Simulation summary

Pd25Ge9 (space group P-3), Si substituting for Ge (8-fold site), 1 in 9; r2SCAN; electronic DOS in a window of about ±0.4 eV centered on the Fermi energy: 0.408 states/eV per atom
Sn3TaS4Se4 (space group Pm, No. 6), 2D sheet, 1L nanosheet; LDA; WF: 5.76 eV
Al8Pt7Ru (space group Pm-3m, No. 221); PBEsol; ΔHf: -0.92 eV/atom
ScHf3Pt2 (space group Pmc21), (110) surface, 7.9 Å film; PBEsol; electronic DOS in a window of about ±0.2 eV centered on the Fermi energy: 0.959 states/eV per atom
AuNb3 (space group Pm-3n, No. 223), Zn substitutional on Nb, on 1 of 24 sublattice sites; PBEsol; electronic DOS in a window of about ±0.4 eV centered on the Fermi energy: 1.055 states/eV per atom
Ni3Mn2Ge (space group R-3m, No. 166), neutral Ni on the Ge site, 24-atom simulation cell; r2SCAN+rVV10; electronic DOS in a window of about ±0.4 eV centered on the Fermi energy: 0.643 states/eV per atom; spin polarisation of the electronic states near the Fermi level: -33.45 %; M_tot per cell: 37.29 μ_B; largest atomic spin magnetic moment: 4.033 μ_B
wurtzite-derived cadmium germanium nitride; HSE06; cell volume per atom: 13.1 A^3/atom
ordered ScSe0.8S0.2 (space group I4/m, No. 87), Te substitutional on Se, on 1 of 12 sublattice sites; r2SCAN; substitutional energy: 1.33 eV
ordered PbS0.4Se0.6 (space group Immm, No. 71); PBEsol; ΔHf: -0.54 eV/atom
MgLaPdSi2 (space group I-4m2), neutral H interstitial, 25-atom cell, from the pure elements; PET-OMAD-S (machine-learned potential) (remark: doubtful: a label or description may not fit the structure that was computed); formation energy E_f: 0.14 eV
Sn3Pt2MgSr2 (space group Cm, No. 8); vdW-DF3-opt1 (remark: doubtful: it includes the strain energy of another functional's geometry); ΔHf: -0.79 eV/atom
Ba3ScZr2O9 (space group P-3m1), neutral O vacancy (next to 2 Zr), 30-atom cell, from the pure elements; MS-B86bl (remark: doubtful: it includes the strain energy of another functional's geometry); formation energy E_f: 0.11 eV